Simulation summary

- amorphous HfO₂ surface with an OH density of 6.7 nm⁻², Hf(NO3)4 adsorbed on a full inhibitor layer of aniline (bound by aniline + OH* → C6H6N* + H2O; 4.2 per nm²), less one molecule per cell,, supercell area of 1.19 nm²: rev-vdW-DF2//r2SCAN+rVV10 (remark: not checked against measurements; one patch of a glass that a learned potential made) adsorption energy for molecular (undissociated) adsorption, negative if favorable -0.62 eV
- TiN(111), with a full layer of NH in the places of the next N, tetrakis(ethylmethylamido)hafnium adsorbed, 1.47 nm² cell: RPBE//r2SCAN+rVV10 (remark: not checked against measurements) adsorption energy for molecular (undissociated) adsorption, negative if favorable 0.82 eV
- amorphous SiO₂ surface with an OH density of 4.1 nm⁻², tricarbonyl(trimethylenemethane)ruthenium adsorbed on a full inhibitor layer of octylphosphonic acid (bound by OctPO3H2 + OH* → PC8H18O3* + H2O; 4.1 per nm²), supercell area of 1.45 nm²: ωB97M-V//r2SCAN+rVV10 (remark: not checked against measurements; one patch of a glass that a learned potential made; the slab has a lower form) adsorption energy for molecular (undissociated) adsorption, negative if favorable -0.66 eV
- pristine W(110), bis(ethylbenzene)molybdenum adsorbed on a full inhibitor layer of aniline (bound by aniline → C6H6N* + ½ H2; 2.7 per nm²), less one molecule per cell,, supercell area of 1.48 nm²: rev-vdW-DF2//r2SCAN+rVV10 (remark: not checked against measurements; a structure isn't fully relaxed; crowded by its periodic images) adsorption energy for molecular (undissociated) adsorption, negative if favorable -0.91 eV
- pristine Ru(0001), H2O adsorbed on a full inhibitor layer of 1,3-dimethylimidazol-2-ylidene (bound by IMe → C5H7N2* + ½ H2; 3.8 per nm²), supercell area of 1.57 nm²: RPBE//r2SCAN+rVV10 (remark: r2SCAN+rVV10 missed its lab check on layers' densities and losses) adsorption energy for molecular (undissociated) adsorption, negative if favorable -0.06 eV